Computed values

Crystal	Case	Method	Remark	Result
reaction Ni(CH2CHCH2)(Cp)* → Ni(CH2CCH2)(Cp)* + H* on Ni-terminated δ-Ni2Si(100) (axes b < a < c)	-	harmonic transition-state theory on optB88-vdW//rev-vdW-DF2	the same calculation in rev-vdW-DF2 missed its lab check on barriers; the barrier may be too low, as DFT didn't follow the whole path; DFT didn't follow the whole path	log10(k1/s⁻¹), forward step, T = 200 °C -2.6; log10(k1/s⁻¹), forward step, T = 300 °C 0.2; log10(k1/s⁻¹), forward step, T = 400 °C 2.2; log10 of the reverse rate constant in s⁻¹ at 300 °C, per site at unit coverages 2.8; log10 of the probability of reaction per surface impingement from the gas at 300 °C 0.0
bond-breaking step that turns adsorbed AlFI2 into adsorbed AlFI plus iodine adatom on Al/Co-terminated CoAl(110)	-	harmonic transition-state theory on RPBE//rev-vdW-DF2	an adsorbate has partly split	log10(k1/s⁻¹), forward step, T = 200 °C 11.0; log10(k1/s⁻¹), forward step, T = 300 °C 11.2; log10(k1/s⁻¹), forward step, T = 400 °C 11.4
Al(CH3)I(ads) → Al(CH3)(ads) + I(ads) on Al-terminated Al3Ti(110)	-	harmonic transition-state theory on RPBE//rev-vdW-DF2	-	log10(k1/s⁻¹), forward step, T = 200 °C 11.9; log10(k1/s⁻¹), forward step, T = 300 °C 12.0; log10(k1/s⁻¹), forward step, T = 400 °C 12.0; log10 of the reverse rate constant in s⁻¹ at 300 °C, per site at unit coverages 11.7
O2(ads) → 2 O(ads) on Rh(111) with 11.9 preadsorbed O atoms per nm²	slab area 1.01 × 10⁻¹⁴ cm² per cell	harmonic transition-state theory on rev-vdW-DF2	this method missed its lab check on clean surfaces' barriers	log10(k1/s⁻¹), forward step, T = 200 °C 9.0; log10(k1/s⁻¹), forward step, T = 300 °C 9.7; log10(k1/s⁻¹), forward step, T = 400 °C 10.2; log10 of the reverse rate constant in s⁻¹ at 300 °C, per site at unit coverages -2.7
reaction MoCp(CO)2(NO)* → Mo(cyclo[CCHCHCHCH])(CO)2(NO)* + H* on Mo(110) precovered with 4.6 H per nm²	slab area 1.75 × 10⁻¹⁴ cm² per cell	harmonic transition-state theory on optB88-vdW//rev-vdW-DF2	the same calculation in rev-vdW-DF2 missed its lab check on clean surfaces' barriers; the barrier may be too high, as the path starts above the reactants' lowest state; may be too fast, as any rise to the separated fragments isn't counted	log10(k1/s⁻¹), forward step, T = 200 °C -1.0; log10(k1/s⁻¹), forward step, T = 300 °C 1.6; log10(k1/s⁻¹), forward step, T = 400 °C 3.5; common logarithm of the reaction probability per surface collision from the gas phase at 300 °C, layer blocking not included 0.0
reaction Ru(chd)* + O* → Ru(cyclo[CH2CHCHCHCHCH])* + OH* on Ru(0001)	chd: 1,3-cyclohexadiene	harmonic transition-state theory on r²SCAN+rVV10//rev-vdW-DF2	the same calculation in rev-vdW-DF2 missed its lab check on barriers	log10 k_fwd (s⁻¹ per site, unit coverages) at 200 °C -0.6; log10 k_fwd (s⁻¹ per site, unit coverages) at 300 °C 1.8; log10 k_fwd (s⁻¹ per site, unit coverages) at 400 °C 3.5; log10 of the reverse rate constant in s⁻¹ at 300 °C, per site at unit coverages 3.6
bond-breaking step that turns adsorbed CH3CCHN(CH3)CH3 into adsorbed CH3CCN(CH3)CH3 plus hydrogen adatom on Al/Ni-terminated NiAl(110)	-	harmonic transition-state theory on optB88-vdW//rev-vdW-DF2	the same calculation in rev-vdW-DF2 missed its lab check on barriers	log10(k1/s⁻¹), forward step, T = 200 °C 6.4; log10(k1/s⁻¹), forward step, T = 300 °C 7.6; log10(k1/s⁻¹), forward step, T = 400 °C 8.5; log10 of the reverse rate constant in s⁻¹ at 300 °C, per site at unit coverages 6.7
the reaction SiCl2N(C(CH3)(NCH(CH3)2))(CH(CH3)2)* → SiClN(C(CH3)(NCH(CH3)2))(CH(CH3)2)* + Cl* on Co/Si-terminated CoSi(100)	-	harmonic transition-state theory on optB88-vdW//rev-vdW-DF2	the same calculation in rev-vdW-DF2 missed its lab check on barriers	log10(k1/s⁻¹), forward step, T = 200 °C 7.7; log10(k1/s⁻¹), forward step, T = 300 °C 8.6; log10(k1/s⁻¹), forward step, T = 400 °C 9.2; log10 of the reverse rate constant in s⁻¹ at 300 °C, per site at unit coverages 9.9
Mo(HN(CH3)2)(NH2)* dissociation to Mo(NH2)* + HN(CH3)2* on β-Mo2N(001) (Mo/N-terminated)	-	harmonic transition-state theory on rev-vdW-DF2	this method missed its lab check on barriers	log10(k1/s⁻¹), forward step, T = 200 °C 6.0; log10(k1/s⁻¹), forward step, T = 300 °C 7.2; log10(k1/s⁻¹), forward step, T = 400 °C 8.1; log10 of the reverse rate constant in s⁻¹ at 300 °C, per site at unit coverages 8.4
reaction (EtCp)* → cyclo[C(CHCH3)CHCHCHCH]* + H* on Al-terminated RuAl(100)	-	harmonic transition-state theory on optB88-vdW//rev-vdW-DF2	the same calculation in rev-vdW-DF2 missed its lab check on barriers	log10(k1/s⁻¹), forward step, T = 200 °C 2.5; log10(k1/s⁻¹), forward step, T = 300 °C 4.2; log10(k1/s⁻¹), forward step, T = 400 °C 5.4; log10 of the reverse rate constant in s⁻¹ at 300 °C, per site at unit coverages 0.8
splitting of CCCCC* into CCCC* and C* on Al-terminated θ-CuAl2(001)	-	harmonic transition-state theory on r²SCAN+rVV10//rev-vdW-DF2	the same calculation in rev-vdW-DF2 missed its lab check on barriers; the surface itself rearranges	log10(k1/s⁻¹), forward step, T = 200 °C -9.3; log10(k1/s⁻¹), forward step, T = 300 °C -5.4; log10(k1/s⁻¹), forward step, T = 400 °C -2.7; log10 of the reverse rate constant in s⁻¹ at 300 °C, per site at unit coverages 0.3
ZnCl + H → Zn + HCl (all species adsorbed on Ir(111))	-	harmonic transition-state theory on optB88-vdW//rev-vdW-DF2	the same calculation in rev-vdW-DF2 missed its lab check on barriers; no saddle was found on the path	log10 k_fwd (s⁻¹ per site, unit coverages) at 200 °C -1.2; log10 k_fwd (s⁻¹ per site, unit coverages) at 300 °C 1.5; log10 k_fwd (s⁻¹ per site, unit coverages) at 400 °C 3.4; log10 of the reverse rate constant in s⁻¹ at 300 °C, per site at unit coverages 13.1